First-principles data

formula	symmetry	system	functional	result
ZnMgGeS$_4$	I-4	-2.4% uniaxial strain along [110]	optB88-vdW	energy relative to the unstrained cell 2.292 meV/atom; uniaxial stress, positive in tension -1.634 GPa
Ge$_2$Si	P3m1	-1.5% biaxial strain in the (0001) plane	GFN1-xTB (tight binding)	energy relative to the unstrained cell 5.225 meV/atom; mean in-plane stress, positive in tension -2.414 GPa
Y$_2$CN$_2$O$_2$	P-3m1	+6.75% shear strain between [11-20] and [1-100]	LDA	energy relative to the unstrained cell 9.856 meV/atom; shear stress 3.515 GPa
Al$_2$Mg$_2$Te$_4$Se	P-3m1	+1% uniaxial strain along [1-100]	vdW-DF2	energy relative to the unstrained cell 0.451 meV/atom; uniaxial stress, positive in tension 0.486 GPa